Simulation summary

1. fcc Al(111) deposited on hexagonal InN(0001)B, coincidence cell 4: r2SCAN+rVV10 shortest distance across 1.85 Å
2. P42/mnm IrO2(110) on P42/mnm ZnF2(100), fit 2: r2SCAN+rVV10 (remark: this method failed a lab check: work of separation) work of separation 1.43 J/m²
3. GaAs0.75Sb0.25/In0.4375Al0.4375Ga0.125As on In0.375Al0.625As(001): HSE06 + SOC electron barrier from the first layer into the second 0.124 eV, hole barrier from the first layer into the second 0.503 eV, theoretical first layer's gap 0.742 eV, theoretical second layer's gap 1.37 eV
4. fcc Pt(111)/trigonal BaMg₂Sb₂(0001) Schottky contact: r2SCAN+rVV10 with HSE06 band edges (remark: this method failed a lab check: a barrier's change between two metals on one substrate) electron barrier 0.468 eV, hole barrier 0.698 eV